Computed values

compound & space group & case & method & energy relative to the unstrained cell [meV/atom] & uniaxial stress, positive in tension [GPa] \\
\hline
Pb$_{3}$SnS$_{2}$Se$_{2}$ & Pmmm & uniaxially strained by -1% along [100] & PET-OMAD-S (machine-learned potential) & 0.334 & -0.399 \\